Calculated properties

H:3C-SiC(001) (2×1 reconstruction), reaction H* + H* → H2(g) (recombinative desorption) at the two atoms of one dimer (Si-H and Si-H), 1.52 nm² supercell
functional: HSE06-D3(BJ)//r2SCAN+rVV10
remark: r2SCAN+rVV10 missed its lab check on barriers; a higher saddle may lie on the way; other bonds change too
activation energy barrier (E_a): 3.58 eV
backward barrier from the adsorbed products: 0.45 eV

non-crystalline Ta2O5 with 4.7 surface OH per nm², reaction O-H* + O-Hf(NMe2)3* → (O)2Hf(NMe2)2* + HNMe2 (later ligand exchange; following O-H* + Hf(NMe2)4 → O-Hf(NMe2)3* + HNMe2; the grafted Hf is bonded to one O and one OH of the surface), 1.27 nm² supercell
functional: ωB97M-V//r2SCAN+rVV10
remark: r2SCAN+rVV10 missed its lab check on barriers; one patch of a glass that a learned potential made; the starting surface has a lower form
activation barrier from the start of the path: 0.90 eV
backward barrier from the adsorbed products: 1.33 eV

(10-10) face of beta-Si3N4 carrying 4.5 NH2 and 4.5 NH groups per square nanometer, etch step (*N)3Si(NH2) + HF(g) + HF(g) → (*N)3SiF + HF(g) + NH3(g) (HF replacing NH2, with a second HF as the proton's relay), cell area 1.32 nm²
functional: RPBE//r2SCAN+rVV10
remark: r2SCAN+rVV10 missed its lab check on barriers; a higher saddle may lie on the way; the saddle covers only a later part of the step; the saddle covers only part of the step
activation barrier relative to the adsorbed reactants: 1.15 eV
TS energy relative to isolated reactants: -0.12 eV
backward barrier from the surface-bound products: 1.28 eV

Si(110) surface with each topmost Si atom bonded to one H atom, etch step (*Si)(*SiH)2Si(CH3) + HCl(g) → (*Si)(*SiH)SiCl(CH3) + *SiH2 (HCl breaking the Si-Si chain bond), cell area 1.25 nm²
functional: r2SCAN+rVV10
remark: this method missed its lab check on barriers
activation barrier relative to the adsorbed reactants: 1.79 eV
TS energy relative to isolated reactants: 1.63 eV
reverse barrier: 0.40 eV
overall energy barrier (largest rise from any state to a later one): 1.79 eV

non-crystalline SiO2 bearing 4.1 surface OH groups per nm², reaction O-H* + SiMe2Cl2 → O-SiMe2Cl* + HCl (first ligand exchange), cell area 1.45 nm²
functional: HSE06-D3(BJ)//r2SCAN+rVV10 with a CCSD(T) cluster correction
remark: r2SCAN+rVV10 missed its lab check on barriers; one patch of a glass that a learned potential made
energy barrier relative to the adsorbed reactants: 1.48 eV
TS energy relative to isolated reactants: 0.59 eV
backward activation energy from the adsorbed product complex: 1.31 eV
overall energy barrier including desorption (largest rise from any state to a subsequent one): 1.48 eV

Si0.5Ge0.5(100)-(2×1), with one H on each dimer atom, etch step (*Ge)(*Si)(*SiH)GeF + HF(g) → (*Ge)(*Si)GeF2 + *SiH2 (HF breaking the Ge-Si dimer bond), at the Ge that starts bonded to F at 1.77, Si at 2.40, Si at 2.46 and Ge at 2.44 Å, whose 2.46 Å bond breaks, 1.22 nm² cell
functional: HSE06-D3(BJ)//r2SCAN+rVV10 with a ωB97M-V cluster correction
remark: r2SCAN+rVV10 missed its lab check on barriers; one random arrangement of the alloy
activation barrier relative to the adsorbed reactants: 1.75 eV
TS energy relative to isolated reactants: 1.24 eV
reverse barrier: 2.01 eV

Ge(111), with one H on each top Ge atom, etch step (*Ge)SiH2Cl + HF(g) → *GeH + SiH2ClF(g) (HF breaking the last Si-Ge back bond), 1.25 nm² cell
functional: HSE06-D3(BJ)//r2SCAN+rVV10
remark: r2SCAN+rVV10 missed its lab check on barriers
activation barrier relative to the adsorbed reactants: 1.65 eV
TS energy relative to isolated reactants: 1.43 eV
backward barrier from the surface-bound products: 2.37 eV

Y2O3 (bixbyite), (111) surface, no adsorbates, ligand transfer O* + MoF6 → O-MoF5* + F*, which hands F to a top Y atom (originally bonded to 5 O), 1.94 nm² supercell
functional: RPBE//r2SCAN+rVV10
remark: not checked against measurements; a higher saddle may lie on the way; the barrier may be largely the molecule's release from another site
activation barrier relative to the adsorbed state: 0.80 eV
transition state energy with respect to the separated reactants: -1.00 eV

five-coordinate site of α-AlF3(01-12), ligand transfer F* + AlH(CH3)2 → H* + AlF(CH3)2, which hands H to a top Al atom (originally bonded to 5 F), 1.92 nm² supercell
functional: r2SCAN+rVV10
remark: this method missed its lab check on barriers; a lower path may exist; the saddle may be that of another motion
activation barrier relative to the adsorbed state: 2.15 eV
transition state energy with respect to the separated reactants: -0.40 eV
backward barrier from the adsorbed product state: 1.70 eV
overall barrier including desorption (largest rise from any state to a later one): 2.97 eV

bare InP(110), etch step CCl4(g) → CCl3 (near the surface, with no covalent bond to it) + Cl (on 1 In) (CCl4 breaking its C-Cl bond), 1.47 nm² cell
functional: r2SCAN+rVV10
remark: not checked against measurements
activation barrier relative to the adsorbed state: 0.53 eV
transition state energy with respect to the separated reactants: 0.05 eV
reverse barrier: 0.12 eV
overall barrier (largest rise from any state to a later one): 0.53 eV

hydroxylated α-Al2O3(0001), with 15.3 bridging OH per nm², reaction O-H* + Mn(iPr-amd)2 → O-Mn(iPr-amd)* + HiPr-amd (first ligand exchange; iPr-amd = N,N'-diisopropylacetamidinato), 1.37 nm² cell
functional: RPBE//r2SCAN+rVV10
remark: r2SCAN+rVV10 missed its lab check on barriers; crowded by its periodic images
activation barrier relative to the adsorbed state: 0.41 eV
E_TS relative to separated reactants: 2.49 eV
backward barrier from the adsorbed products: 0.11 eV

Ni(111) with 1.2 I/nm² on the terrace, etch step *NiI + *I → NiI2(g) (the Ni is an adatom, and takes I from the terrace), 0.83 nm² supercell
functional: r2SCAN+rVV10
remark: not checked against measurements
forward activation energy: 0.13 eV
backward barrier from the adsorbed product state: 0.33 eV

glassy HfF4, ligand transfer F* + In(CH3)3 → CH3* + InF(CH3)2, which hands CH3 to a top Hf atom (originally bonded to 6 F), 1.39 nm² supercell
functional: r2SCAN+rVV10
remark: this method missed its lab check on barriers; no saddle was found; one site of one small amorphous model; the barrier from the intact adsorbed state is unknown
activation barrier relative to the initial state: 0.00 eV
overall barrier including desorption (largest rise from any state to a later one): 2.37 eV

otherwise uncovered (110) surface of GaAs, reaction H* + H* → H2(g) (recombinative desorption) at two bonded surface atoms (Al-H and As-H), 1.35 nm² supercell
functional: HSE06-D3(BJ)//r2SCAN+rVV10
remark: r2SCAN+rVV10 missed its lab check on barriers; a higher saddle may lie on the way
activation energy barrier (E_a): 1.31 eV
backward barrier from the adsorbed products: 1.10 eV

GeO2(110) (rutile, P4_2/mnm, clean surface), etch step CHF3(g) → CHF2 (on 1 O) + F (on 1 Ge) (CHF3 breaking its C-F bond), cell area 1.07 nm²
functional: rev-vdW-DF2//r2SCAN+rVV10
remark: not checked against measurements; a lower path may exist; sensitive to the slab's thickness
activation barrier relative to the adsorbed reactants: 1.15 eV
TS energy relative to isolated reactants: 0.66 eV
reverse barrier: 2.06 eV
overall energy barrier (largest rise from any state to a later one): 1.15 eV

GeS2 glass, reaction Ge-S + HBr → Ge-Br + H-S of one molecule with one Ge-S bond, single reaction site picked for a low TS: breaking bond 2.35 Å, first shell of attacked Ge 2 S, first shell of leaving S 2 Ge, angle at leaving atom 83°
functional: rev-vdW-DF2 on r2SCAN+rVV10 geometries
remark: barely checked against measurements; a learned potential made the glass; probably about 0.2 eV too low, to judge by coupled cluster on molecules; next to no barrier is left with zero-point energy
reaction barrier measured from the molecule's most stable state beside the bond: 0.03 eV

hydroxylated m-HfO2(001) surface with 7.6 nm⁻² of bridging OH, reaction O-H* + O-Si(SiCl3)Cl2* → (O)2Si(SiCl3)Cl* + HCl (later ligand exchange; following O-H* + Si2Cl6 → O-Si(SiCl3)Cl2* + HCl; the grafted Si is bonded to two O and one OH of the surface; SiCl3 = trichlorosilyl), cell area 1.06 nm²
functional: rev-vdW-DF2//r2SCAN+rVV10
remark: r2SCAN+rVV10 missed its lab check on barriers; the products lie above the transition state; the saddle covers only part of the step; the saddle may be that of another motion
reaction barrier: 1.30 eV

anatase TiO2(001) with a terminal hydroxyl coverage of 4.7 OH/nm², reaction O-TiI3* + H2O → O-TiI2(OH)* + HI (co-reactant's ligand exchange; following O-H* + TiI4 → O-TiI3* + HI; the grafted Ti is bonded to one O and one OH of the surface), 1.28 nm² supercell
functional: rev-vdW-DF2//r2SCAN+rVV10
remark: r2SCAN+rVV10 missed its lab check on barriers; a higher saddle may lie on the way; the barrier may be largely the molecule's release from another site; the saddle covers only part of the step
activation barrier relative to the adsorbed state: 0.87 eV
E_TS relative to separated reactants: 0.04 eV
ΔE‡_rev (referenced to an intermediate): 0.53 eV
overall energy barrier including desorption (largest rise from any state to a later one): 0.87 eV

bare Si(001)-(2×1) surface, biaxial strain −1.5%, reaction Bi (adatom) + Si (top layer) → Bi (top layer) + Si (adatom) (an adatom's exchange into the top layer), 2.29 nm² supercell
functional: r2SCAN+rVV10
remark: not checked against measurements; a structure isn't fully relaxed; its electronic state is in doubt; may be too high, as neighbouring dimers tilt alike at a saddle
activation energy barrier (E_a): 1.38 eV
reverse barrier: 1.51 eV

diamond(111), with one H on each top C atom, etch step (*C)3CH + HF(g) → (*C)2CHF + *CH (HF breaking the C-C back bond), 0.88 nm² cell
functional: RPBE//r2SCAN+rVV10
remark: r2SCAN+rVV10 missed its lab check on barriers
activation barrier relative to the adsorbed reactants: 5.72 eV
TS energy relative to isolated reactants: 5.75 eV
reverse barrier: 0.19 eV

hydroxylated hexagonal La2O3(0001), with 10.0 OH per nm², reaction O-H* + ZrCl4 → O-ZrCl3* + HCl (first ligand exchange), 1.20 nm² cell
functional: ωB97M-V//r2SCAN+rVV10
remark: r2SCAN+rVV10 missed its lab check on barriers; a higher saddle may lie on the way
forward barrier from an intermediate state: 0.90 eV
E_TS relative to separated reactants: -3.25 eV
ΔE‡_rev (referenced to an intermediate): 0.90 eV
overall energy barrier including desorption (largest rise from any state to a later one): 1.40 eV

(-111) face of β-ZrF4, ligand transfer F* + Al(CH3)3 → CH3* + AlF(CH3)2, which hands CH3 to a top Zr atom (originally bonded to 6 F), 1.80 nm² supercell
functional: r2SCAN+rVV10
remark: this method missed its lab check on barriers; a higher saddle may lie on the way; a lower path may exist
activation barrier relative to the adsorbed state: 0.30 eV
transition state energy with respect to the separated reactants: -0.53 eV
backward barrier from the adsorbed product state: 0.71 eV

hydroxylated wurtzite ZnO(0001) with 5.6×10¹⁴ cm⁻² bridging OH groups, reaction OH* + H2S → SH* + H2O (surface group's replacement), 1.08 nm² supercell
functional: r2SCAN+rVV10
remark: not checked against measurements; a barrierless path may exist; a higher saddle may lie on the way; the polar slab has an unscreened field; the product isn't quite the equation's; the saddle covers only a later part of the step
activation barrier from the start of the path: 0.36 eV
E_TS relative to separated reactants: -1.41 eV

silicon-rich hydrogenated amorphous silicon nitride (SiN:H) with 13% H (modelled as Si52N56H16), reaction Si-N + HBr → Si-Br + H-N of one molecule with one Si-N bond, at one 1.78 Å bond picked for a low transition state, with the attacked Si bonded to 3 N and 1 Si, and the leaving N to 3 Si at angles of 103° and 113° to the bond
functional: PBE0-D3(BJ) on r2SCAN+rVV10 geometries
remark: barely checked against measurements; the glass is a bond-switching model; probably about 0.2 eV too low, to judge by coupled cluster on molecules; next to no barrier is left with zero-point energy; the attacked bond doesn't fully break
reaction barrier measured from the molecule's most stable state beside the bond: 0.09 eV

LaF3(0001), ligand transfer F* + GaCl3 → Cl* + GaFCl2, which hands Cl to a top La atom (originally bonded to 9 F), 1.33 nm² cell
functional: RPBE//r2SCAN+rVV10
remark: r2SCAN+rVV10 missed its lab check on barriers; a higher saddle may lie on the way; a lower path may exist
activation barrier relative to the adsorbed state: 1.23 eV
transition state energy with respect to the separated reactants: 0.75 eV
backward barrier from the adsorbed product state: 0.16 eV

non-crystalline InGaZnO4 bearing 6.9 surface OH groups per nm², reaction O-ZnCl* + H2O → O-Zn(OH)* + HCl (co-reactant's ligand exchange; following O-H* + ZnCl2 → O-ZnCl* + HCl; the grafted Zn is bonded to one O and one OH of the surface), cell area 1.16 nm²
functional: RPBE//r2SCAN+rVV10
remark: r2SCAN+rVV10 missed its lab check on barriers; a lower path may exist; no saddle was found; one patch of a glass that a learned potential made
energy barrier relative to the adsorbed reactants: 1.92 eV

Hf2Si2O5N2 glass, reaction Si-O + HBr → Si-Br + H-O of one molecule with one Si-O bond, attack at the Si of one SiO3N1 unit, 1.61 Å bond picked for low saddle-point energy, leaving O shared by 2 Si with a bridging angle of 176°
functional: r2SCAN on r2SCAN+rVV10 geometries
remark: barely checked against measurements; a learned potential made the glass; other bonds change too; probably about 0.2 eV too low, to judge by coupled cluster on molecules; the search is unsure in glasses with a metal; includes the molecule's move from another atom, where it may react more easily; the attacked bond doesn't fully break
reaction barrier measured from the molecule's most stable state beside the bond: 0.64 eV

clean GaN(10-10) surface with one substitutional silicon atom at the nearest like top-layer site not directly bonded to the reacting site, reaction Ga(CH3)3(g) → Ga(CH3)2* + CH3* (dissociative adsorption; Ga(CH3)2 goes to the N atom and CH3 to the Ga atom) at two bonded surface atoms (bare Ga and bare N), 1.32 nm² supercell
functional: r2SCAN+rVV10
remark: this method missed its lab check on barriers; no saddle was found
activation barrier from the start of the path: 0.00 eV

pristine Ta(110) surface, reaction Si2H6 → SiH3* + SiH3* (dissociative adsorption), 1.23 nm² supercell
functional: r2SCAN+rVV10
remark: this method missed its lab check on barriers; no saddle was found
activation barrier from the start of the path: 0.00 eV

clean m-ZrO2(001), etch step SF4(g) → 2 F (each on 2 Zr) + SF2 (on 1 O), with the surface's Zr-O parted (SF4 breaking its S-F bond), 1.07 nm² supercell
functional: r2SCAN+rVV10
remark: not checked against measurements; no saddle was found; the surface is metastable, as it has a lower form
activation barrier relative to the initial state: 0.00 eV

fivefold-coordinated site on ScF3(100), ligand transfer F* + SOCl2 → Cl* + SOFCl, which hands Cl to a top Sc atom (originally bonded to 5 F), 1.62 nm² supercell
functional: ωB97M-V//r2SCAN+rVV10
remark: r2SCAN+rVV10 missed its lab check on barriers; a lower path may exist
activation barrier relative to the adsorbed state: 1.03 eV
transition state energy with respect to the separated reactants: -0.27 eV
backward barrier from the adsorbed product state: 0.59 eV
overall barrier including desorption (largest rise from any state to a later one): 1.13 eV

bare monoclinic WO3(001), etch step HF(g) → F (on 1 W) + H (on 1 O) (HF splitting its H-F bond, starting over W and O), 1.08 nm² cell
functional: RPBE//r2SCAN+rVV10
remark: not checked against measurements
activation barrier relative to the adsorbed state: 0.23 eV
transition state energy with respect to the separated reactants: 0.10 eV
overall barrier (largest rise from any state to a later one): 0.26 eV